| Compound | Space group | Method | Remark | Result |
|---|---|---|---|---|
| Ge1 N2 Zn1 | P-6m2 | LDA | doubtful | density of electronic states g(E) within roughly 0.2 eV on either side of the Fermi level 0.311 states/eV per atom |
| O4 Si1 Sn1 | Cmmm | GW (G₀W₀@PBE) | - | theoretical smallest direct gap 4.192 eV |